{"compound": "Zn diffusion in the Σ9 symmetric tilt grain boundary of fcc Al with (221) boundary plane and [1-10] tilt axis", "method": "DFT (r2SCAN)", "remark": "this method missed its lab check", "energy of the substitutional Zn above the most stable state of Zn there [eV]": 0.00, "energy of the pair of substitutional Zn and a vacancy on Al sites above the most stable state of Zn there [eV]": 0.48, "energy of the Zn interstitial or interstitialcy above the most stable state of Zn there [eV]": 0.32}